When the reaction [C4H9S]* + Si(NCO)4 → NCO* + [C4H9S]Si(NCO)3 at a full inhibitor layer of butanethiol (bound by BuSH → C4H9S* + ½ H2; 6.1 per nm²), less one molecule per cell, on bare Cu(111) (1.48 nm² cell) is calculated with r2SCAN+rVV10, the transition-state Si–S distance (reacting atoms) is 2.11 Å, the transition-state Si–N distance (reacting atoms) is 2.62 Å and the transition-state N–Cu distance (reacting atoms) is 1.98 Å.